Calculated properties

We ran r2SCAN+rVV10 on the (001) surface of Ba4PdAs2 (I-42d) and found that its surface energy is 0.69 J/m2.
When ordered W₀.₅Mo₀.₅SeS (P6̄m2) (carriers: electrons) is calculated with a model fitted to full electron-phonon transport (PBEsol, on bands fitted to HSE06's, with spin-orbit coupling), the best power factor with electrons, as a mean over directions, by a model fitted to full matrix elements is 43 μW/(cm K²).